First-principles data

With DFT-LDA, we obtain for wurtzite Al₀.₇₅Sc₀.₂₅N with Zn on 8.33% of the cation sites and O on 8.33% of the anion sites (unstressed, disorder represented by a single Al₃₂Sc₁₂Zn₄N₄₄O₄ quasirandom cell) a longitudinal sound speed along c at open circuit of 8.65 km/s. Calculations on cation-deficient wurtzite AlN with 2.08% of cation sites vacant to compensate Hf on 6.25% of cation sites ((0001) epitaxial film, +3% biaxial strain, alloy modeled by one Al₄₄Hf₃N₄₈ SQS) with DFT-LDA (remark: not checked against measurements) yield a longitudinal sound speed along c at open circuit of 8.65 km/s. Calculations on wurtzite-structure AlN containing 12.5 at.% beryllium and 12.5 at.% silicon relative to total cations (unstressed, disorder represented by a single Al₃₆Be₆Si₆N₄₈ quasirandom cell) with DFT-LDA yield a longitudinal sound speed along c at open circuit of 10.88 km/s. With HSE06 hybrid DFT, we obtain for cation-deficient wurtzite GaN with 4.17% of cation sites vacant to compensate Ge on 12.5% of cation sites (unstressed, disorder represented by a single Ga₄₀Ge₆N₄₈ quasirandom cell) (remark: not checked against measurements) a longitudinal sound speed along c at open circuit of 7.94 km/s. Calculations on wurtzite-structure GaN with 16.7% of its cation sites occupied by B ((0001) epitaxial film, +3% biaxial strain, alloy modeled by one Ga₄₀B₈N₄₈ SQS) with DFT-LDA (remark: not checked against measurements) yield a longitudinal sound speed along c at open circuit of 8.35 km/s. With r2SCAN meta-GGA, we obtain for wurtzite AlN with Mg on 12.5% of the cation sites and Hf on 12.5% of the cation sites, with the dopants filling adjacent basal planes in turn (stress-free, Al36Mg6Hf6N48 cell) a longitudinal sound speed along c at open circuit of 8.77 km/s. With r2SCAN+rVV10, we obtain for wurtzite-structure ZnO with 33.3% of its cation sites occupied by Mg ((0001) epitaxial film, -2% biaxial strain, alloy modeled by one Zn₃₂Mg₁₆O₄₈ SQS) (remark: not checked against measurements) a longitudinal sound speed along c at open circuit of 7.33 km/s. Calculations on wurtzite-structure AlN containing 16.7 at.% magnesium and 16.7 at.% hafnium relative to total cations ((0001) epitaxial film, -3% biaxial strain, alloy modeled by one Al₃₂Mg₈Hf₈N₄₈ SQS) with r2SCAN meta-GGA (remark: not checked against measurements) yield a longitudinal sound speed along c at open circuit of 8.23 km/s. Calculations on cation-deficient wurtzite Al₀.₇₅Sc₀.₂₅N with 6.25% of cation sites vacant to compensate Zr on 18.8% of cation sites (unstressed, disorder represented by a single Al₂₄Sc₁₂Zr₉N₄₈ quasirandom cell) with r2SCAN+rVV10 yield a longitudinal sound speed along c at open circuit of 7.57 km/s. With r2SCAN+rVV10, we obtain for wurtzite AlN with Zn on 8.33% of the cation sites and Zr on 8.33% of the cation sites ((0001) film at -3% biaxial strain, one quasi-random Al40Zn4Zr4N48 cell) (remark: not checked against measurements) a longitudinal sound speed along c at open circuit of 10.28 km/s. With r2SCAN+rVV10, we obtain for wurtzite AlN with Li on 4.17% of the cation sites and P on 4.17% of the cation sites (stress-free, one quasi-random Al44Li2P2N48 cell) a longitudinal sound speed along c at open circuit of 10.96 km/s. With GGA-PBEsol, we obtain for wurtzite-structure Al₀.₈₃Sc₀.₁₇N with 8.33% of its cation sites occupied by Lu (unstressed, disorder represented by a single Al₃₆Sc₈Lu₄N₄₈ quasirandom cell) a longitudinal sound speed along c at open circuit of 8.16 km/s. With r2SCAN+rVV10, we obtain for wurtzite Al₀.₇₅Sc₀.₂₅N with substitutional Mg on 12.5% of cations, charge-compensated by N vacancies on 4.17% of the N sublattice (unstressed, disorder represented by a single Al₃₀Sc₁₂Mg₆N₄₆ quasirandom cell) a longitudinal sound speed along c at open circuit of 8.62 km/s. Calculations on wurtzite AlN with La on 33.3% of the cation sites (stress-free, one quasi-random Al32La16N48 cell) with GGA-PBEsol yield a longitudinal sound speed along c at open circuit of 6.93 km/s. Calculations on wurtzite-structure AlN with 33.3% of its cation sites occupied by Y ((0001) epitaxial film, -3% biaxial strain, alloy modeled by one Al₃₂Y₁₆N₄₈ SQS) with GGA-PBEsol (remark: not checked against measurements) yield a longitudinal sound speed along c at open circuit of 8.16 km/s. With r2SCAN+rVV10, we obtain for wurtzite AlN with Be on 8.33% of the cation sites and Ge on 8.33% of the cation sites (stress-free, one quasi-random Al40Be4Ge4N48 cell) a longitudinal sound speed along c at open circuit of 10.65 km/s. Calculations on cation-deficient wurtzite AlN with 2.08% of cation sites vacant to compensate Si on 6.25% of cation sites ((0001) epitaxial film, -2% biaxial strain, alloy modeled by one Al₄₄Si₃N₄₈ SQS) with GGA-PBEsol (remark: not checked against measurements) yield a longitudinal sound speed along c at open circuit of 11.18 km/s. Calculations on wurtzite Al₀.₇₅Sc₀.₂₅N with Hf on 8.33% of the cation sites and C on 8.33% of the anion sites (unstressed, disorder represented by a single Al₃₂Sc₁₂Hf₄C₄N₄₄ quasirandom cell) with r2SCAN+rVV10 yield a longitudinal sound speed along c at open circuit of 8.17 km/s. With DFT-LDA, we obtain for wurtzite-structure AlN with 50% of its cation sites occupied by Ga (unstressed, disorder represented by a single Al₂₄Ga₂₄N₄₈ quasirandom cell) a longitudinal sound speed along c at open circuit of 9.24 km/s. With r2SCAN+rVV10, we obtain for wurtzite-type AlN with Sc substituting 41.7% of the cations in c-axis-oriented columns (Al₂₈Sc₂₀N₄₈ supercell, zero stress) a longitudinal sound speed along c at open circuit of 8.56 km/s. With r2SCAN meta-GGA, we obtain for wurtzite-structure AlN containing 16.7 at.% calcium and 16.7 at.% hafnium relative to total cations ((0001) epitaxial film, +2% biaxial strain, alloy modeled by one Al₃₂Ca₈Hf₈N₄₈ SQS) (remark: not checked against measurements) a longitudinal sound speed along c at open circuit of 7.04 km/s. With GGA-PBEsol, we obtain for wurtzite Ga0.75Sc0.25N with O on 12.5% of the anion sites and compensating vacancies on 4.17% of the cation sites (stress-free, one quasi-random Ga34Sc12N42O6 cell) (remark: not checked against measurements) a longitudinal sound speed along c at open circuit of 6.91 km/s. With GGA-PBEsol, we obtain for wurtzite-structure GaN with 50% of its cation sites occupied by Sc ((0001) epitaxial film, -3% biaxial strain, alloy modeled by one Ga₂₄Sc₂₄N₄₈ SQS) (remark: not checked against measurements) a longitudinal sound speed along c at open circuit of 7.06 km/s. Calculations on wurtzite Al₀.₆₇Sc₀.₃₃N with Be on 4.17% of the cation sites and O on 4.17% of the anion sites (unstressed, disorder represented by a single Al₃₀Sc₁₆Be₂N₄₆O₂ quasirandom cell) with r2SCAN meta-GGA yield a longitudinal sound speed along c at open circuit of 8.83 km/s. Calculations on wurtzite-structure AlN containing 8.33 at.% zinc and 8.33 at.% germanium relative to total cations (unstressed, disorder represented by a single Al₄₀Zn₄Ge₄N₄₈ quasirandom cell) with HSE06 hybrid DFT yield a longitudinal sound speed along c at open circuit of 10.24 km/s. With GGA-PBEsol, we obtain for wurtzite-structure GaN containing 16.7 at.% zinc and 16.7 at.% silicon relative to total cations ((0001) epitaxial film, -2% biaxial strain, alloy modeled by one Ga₃₂Zn₈Si₈N₄₈ SQS) (remark: not checked against measurements) a longitudinal sound speed along c at open circuit of 8.43 km/s. Calculations on cation-deficient wurtzite ZnO with 2.08% of cation sites vacant to compensate Sc on 4.17% of cation sites (unstressed, disorder represented by a single Zn₄₅Sc₂O₄₈ quasirandom cell) with r2SCAN meta-GGA (remark: not checked against measurements) yield a longitudinal sound speed along c at open circuit of 5.81 km/s. With r2SCAN meta-GGA, we obtain for wurtzite GaN with Ca on 8.33% of the cation sites and Ge on 8.33% of the cation sites (stress-free, one quasi-random Ga40Ca4Ge4N48 cell) (remark: not checked against measurements) a longitudinal sound speed along c at open circuit of 7.68 km/s. Calculations on wurtzite-structure AlN containing 4.17 at.% boron and 4.17 at.% lanthanum relative to total cations (unstressed, disorder represented by a single Al₄₄B₂La₂N₄₈ quasirandom cell) with HSE06 hybrid DFT yield a longitudinal sound speed along c at open circuit of 10.49 km/s. With r2SCAN+rVV10, we obtain for wurtzite-structure Al₀.₆₇Sc₀.₃₃N with 8.33% of its cation sites occupied by Lu (unstressed, disorder represented by a single Al₂₈Sc₁₆Lu₄N₄₈ quasirandom cell) a longitudinal sound speed along c at open circuit of 7.75 km/s. Calculations on wurtzite-structure ZnO with 8.33% of its cation sites occupied by Be ((0001) epitaxial film, +1% biaxial strain, alloy modeled by one Zn₄₄Be₄O₄₈ SQS) with DFT-LDA (remark: not checked against measurements) yield a longitudinal sound speed along c at open circuit of 6.59 km/s. With GGA-PBEsol, we obtain for wurtzite Al₀.₆₇Sc₀.₃₃N with Ti on 4.17% of the cation sites and C on 4.17% of the anion sites (unstressed, disorder represented by a single Al₃₀Sc₁₆Ti₂C₂N₄₆ quasirandom cell) a longitudinal sound speed along c at open circuit of 8.30 km/s.